Computed values

PBE+D3(BJ) gives ordered WSnS1.5Se2.5 (space group P3m1, trigonal) an average DOS within approximately ±0.4 eV of the Fermi level of 0.208 states/eV per atom.